Computed values

formula, space group, case, method, remark, result
MgPbO2, "P4mm, tetragonal", on the lattice of MgSnO2, rev-vdW-DF2, -, mean nearest-neighbour (NN) spacing 2.126 Å; mean Pb-site bond distance (CN = 4) 2.315 Å
YTaBr2Cl6, "P1, triclinic", +1% uniaxial strain along [001], HSE06@PBE, -, calculated bandgap energy 3.00 eV
GeSSe, -, 2D slab, DFT-PBEsol, doubtful, electron affinity χ 5.55 eV
PbSi4C5, "R3m, rhombohedral", -, DFT-PBE, doubtful, average ε∞ 8.514
Pd3Al7, Im-3m, -, PET-OMat-S (machine-learned potential), -, heat of formation -0.55 eV per atom
CuAu-I ordered InGaAs2, -, -, vdW-DF-C09, -, lowest optical-branch frequency at the BZ center (negative for an imaginary mode) 60.36 cm⁻¹
HgMgC2O6, "R-3, rhombohedral", -, DFT-PBE, -, V/N 11.1 Å³ per atom
GaScAl2O6, "R3, rhombohedral", +2% biaxial strain in the (0001) plane, DFT-PBEsol, doubtful, E(ε) − E(0) 10.79 meV per atom